First-principles data

formula  symmetry  system  theory  volume [Å3/atom]
rhombohedral LaO6Sc2Ti  R3, #146  -  MACE-MPA-0 (machine-learned potential)  13
tetragonal NiSe4Y5  I4/m, #87  +0.8% biaxial strain in the (001) plane  PBEsol  23
trigonal PtS3SnTe  P3m1, #156  +0.8% uniaxial strain along [11-20]  r2SCAN+rVV10  23
Yb3InC  Pm-3m  -0.5% uniaxial strain along [111]  r2SCAN  25
trigonal ordered Cs1.5Rb0.5KBi  P3m1, #156  -  PET-MAD-S 1.6 (machine-learned potential)  53
Nb3TeI7  P3m1  -0.8% uniaxial strain along [11-20]  rev-vdW-DF2  32
InGa3Al3As7  R3m  -  GFN1-xTB (tight binding)  23
β-InSe  P63/mmc, #194  at 0.5 GPa  r2SCAN+D3(BJ)  29